{"compound": "orthorhombic Sr₅CaGeO₈", "space_group": "No. 71", "method": "HSE06 hybrid DFT", "remark": "doubtful: it includes the strain energy of another functional's geometry", "energy relative to the composition-weighted average of Ca₆GeO₈ and Sr₆GeO₈ in their Fm3̄m forms [meV per atom]": 13.17}
{"compound": "hexagonal Y₃Sc₃RhSi₂", "space_group": "No. 189", "method": "DFT (PBEsol)", "volume [Å³ per atom]": 21.8}